At the r2SCAN+rVV10 level, Ga3 I1 O8(0 1 0) surface in Cmmm, no. 65 shows a semilocal ionisation energy of 7.89 eV and a semilocal electron affinity of 6.93 eV.
At the r2SCAN level, Ir1 Zr1(1 1 1) surface in Cmcm, no. 63 shows a work function of 3.86 eV.
At the HSE06 level, Fe1 Ni1 Ru7 Te8 Zr8 in F-43m, no. 216 shows a calculated band gap with spin-orbit coupling of 1.05 eV.
According to r2SCAN, Pt2 Re1 in P63/mmc, no. 194 has a volume of 15.0 Å³/atom.
At the r2SCAN level, Hf7 Li1 Si7 Te7 in P2/c, no. 13 shows a calculated band gap of 0.00 eV.
According to HSE06, I2 Pb1 in Pnnm, no. 58 has a calculated least direct gap of 2.87 eV. As measured, I2 Pb1 (hexagonal, P-3m1) has a band gap of 2.32 eV (298 K).
According to HSE06, Cu4 In5 Li1 Mg10 Te20 in I-4, no. 82 has a calculated band gap with spin-orbit coupling of 1.72 eV.
According to r2SCAN, KNaLiTlF6 in P21 has a formation energy of -2.63 eV/atom.
According to r2SCAN, Fe3 Ge1 Si3 in Pmma, no. 51 has a volume of 11.4 Å³/atom.
According to r2SCAN+U, As2 Mn3 O8 in P21/c, no. 14 has a density of 4.29 g/cm³ and an energy above competing phases of 10 meV/atom.
At the r2SCAN level, Al1 Co1 Ga4 Ti1 in P4/mmm, no. 123 shows a net magnetic moment of 0.00 μB/atom.
According to r2SCAN, Re3 Ru1 Ti5 in I4mm, no. 107 has a density of 10.93 g/cm³, an energy above competing phases of 36 meV/atom, a cohesive energy of 6.30 eV/atom and a states at Fermi level of 0.63 per eV per atom.
At the HSE06 level, Ca16 Sb2 Si3 Te7 in P1, no. 1 shows a calculated least direct gap of 1.69 eV and a calculated band gap with spin-orbit coupling of 1.53 eV.
At the BEEF-vdW level, O13 Th3 Y5 in R-3, no. 148 (remark: the magnetic order is undecided) shows a net magnetic moment of 0.05 μB/atom.
According to r2SCAN, Mo5 Ru1 V6 in Immm, no. 71 has a bulk modulus of 245 GPa.
According to HSE06, Ba3 Ca1 H2 S3 in P4/mmm, no. 123 has a calculated least direct gap of 3.18 eV and a calculated band gap with spin-orbit coupling of 3.12 eV.
According to r2SCAN, ordered K0.5Li0.5AlSi in P4/nmm, no. 129 has a formation energy of -0.15 eV/atom.
According to a learned potential, on a structure that the potential relaxed and DFT didn't, Mg3 Si2 Y4 in P2/m, no. 10 has a volume by a learned potential, on a structure that it relaxed and DFT didn't of 24.58 Å³ per atom, a formation energy by a learned potential, on a structure that it relaxed and DFT didn't of -0.326 eV per atom and an energy above rivals by a learned potential, on a structure that it relaxed and DFT didn't of 170 meV per atom.
At the r2SCAN level, Lu1 Ni4 Sn1(1 0 0) surface in F-43m, no. 216 shows an adsorption energy of whole NH3 in r2SCAN of -1.13 eV.
At the r2SCAN+rVV10 level, Ba1 C3 Sr1(0 2 -1) surface in P-1, no. 2 shows a surface energy of 0.72 J/m2.
According to r2SCAN, Ga2 Pd3 Sn4 in P-3m1, no. 164 has a net magnetic moment of 0.00 μB/atom.
According to QSGW with the vertex, As1 O2 in Pnma, no. 62 has a band gap by QSGW with the vertex of 7.36 eV and a least direct gap by QSGW with the vertex of 7.54 eV.
At the r2SCAN level, B2 Fe3 in P4/mbm, no. 127 shows a density of 7.11 g/cm³, an energy above competing phases of -2 meV/atom, a cohesive energy of 5.53 eV/atom and a states at Fermi level of 0.43 per eV per atom.
According to r2SCAN+rVV10, Cd6 S1 Te5(1 1 0) surface in P-421m, no. 113 has a surface energy of 0.39 J/m2.
According to HSE06, Al1 Bi2 O6 Rh1 in R3, no. 146 has a net magnetic moment of 0.00 μB/atom.
At the r2SCAN level, ThGe in I41md shows a calculated band gap of 0.00 eV.
At the r2SCAN+rVV10 level, PbZn11Te8Se4 in P1 shows a shear modulus of 19 GPa and a Young's modulus of 51 GPa.
According to HSE06, Na2Sn3O7 in P-1 has a calculated least direct gap of 4.02 eV and a calculated band gap with spin-orbit coupling of 3.91 eV.
According to HSE06, Li1 O1 Rb1 in Cmce, no. 64 has a calculated least direct gap of 4.08 eV.
At the G₀W₀@HSE06 level, Mg2CdSb2 in Ibca (start: HSE06) shows a least direct gap by G0W0 from HSE06 of 1.48 eV and an excess of the least direct gap over the band gap by G0W0 from HSE06 of 0.24 eV.
According to HSE06, fluorite-type SnO2 in Fm-3m, no. 225 has a formation energy of -1.38 eV/atom. In experiments on SnO2 (P42/mnm), the formation enthalpy is -137.8 kcal/mol (crystalline oxide).
At the r2SCAN level, Ni4GeSi in Pmn21 shows a bulk modulus of 196 GPa.